First-principles data

DFT-r2SCAN gives Zr5Sn3P [No. 193] a colour CIELAB (L*) of 76, a colour CIELAB (a*) of 0.00, a colour CIELAB (b*) of 5 and a colour CIELAB (C*) of 5. DFT-r2SCAN gives Pd2TiSi [No. 63] a field gradient Vzz (Pd) of 3.89 ×10²¹ V/m², a field gradient's asymmetry (Pd) of 0.74, a quadrupole coupling size (Pd) of 62.1 MHz, a highest NQR line (Pd) of 17.2 MHz, a field gradient Vzz (Ti) of 2.40 ×10²¹ V/m² and a field gradient's asymmetry (Ti) of 0.02.